{"compound": "orthorhombic ordered Ga₀.₂₅Al₀.₇₅Sb", "space_group": "Pmm2, orthorhombic", "method": "PET-MAD-S 1.6 (machine-learned potential)", "mean atomic volume [Å3/atom]": 29.4}
{"compound": "Mg4Pt2SnGe", "space_group": "P-6m2", "method": "OFR2", "mean atomic volume [Å3/atom]": 18.3}